Simulation summary

When Mo2GaC MAX phase (space group P63/mmc) is calculated with DFT-r2SCAN, the average partial charge on molybdenum by Bader partitioning is 0.85 e, the average partial charge on gallium by Bader partitioning is -0.24 e and the average partial charge on carbon by Bader partitioning is -1.47 e.
We ran DFT-r2SCAN on CoHf4Si (space group P4/mcc, No. 124) and found that its average partial charge on hafnium by Bader partitioning is 0.87 e, its average partial charge on cobalt by Bader partitioning is -1.81 e and its average partial charge on silicon by Bader partitioning is -1.66 e.